Simulation summary

[DFT-r2SCAN] InPS₃ [Immm]: lowest photon energy hν with α ≥ 10 μm⁻¹ = 2.893 eV, reflectance (589 nm) = 25.64 %, refractive index at 589 nm = 3.048, k at 589 nm = 0.091, refractive index at 193 nm = 1.753, k at 193 nm = 1.649
[DFT-r2SCAN] ZnCd₄S₅ [I4̄m2], under biaxial strain of -2.4% in the (001) plane, other dimensions fixed: lowest photon energy hν with α ≥ 10 μm⁻¹ = 3.337 eV, reflectance (589 nm) = 20.29 %, refractive index at 589 nm = 2.622, refractive index at 193 nm = 2.510, k at 193 nm = 1.829
[DFT-r2SCAN] RbIF₆ [R3̄m]: lowest photon energy hν with α ≥ 10 μm⁻¹ = 4.304 eV, reflectance (589 nm) = 7.102 %, refractive index at 589 nm = 1.727, k at 589 nm = 0.000, refractive index at 193 nm = 1.615, k at 193 nm = 0.000
[DFT-PBEsol] hexagonal barium fluoride, at 16 GPa: lowest photon energy hν with α ≥ 10 μm⁻¹ = 7.370 eV, reflectance (589 nm) = 8.053 %, refractive index at 589 nm = 1.792, k at 589 nm = 0.000, refractive index at 193 nm = 2.047, k at 193 nm = 0.001; vs expt.: BaF2 (phase not stated) at ambient pressure: refractive index 1.475 (at 589 nm, 8-coordinate polymorph)